First-principles data

CdS0.371Se0.629 (F-43m, no. 216), random solid solution by HSE06 => calculated band gap 1.71 eV
Mo0.85Mn0.15Te2 (P63/mmc), random alloy by HSE06 => calculated band gap 0.53 eV
PbTe0.743S0.257 (Fm-3m), random alloy by HSE06 => calculated band gap 1.11 eV
rhombohedral BaSrPtAl (R3m, no. 160) by r2SCAN+rVV10 => calculated band gap 0.00 eV